Calculated properties

1. titanium indium oxide Ti9In3O2 (P-3m1, trigonal), Zr_Ti (13-fold site), 1 in 18: DFT (PBEsol) substitutional energy 0.10 eV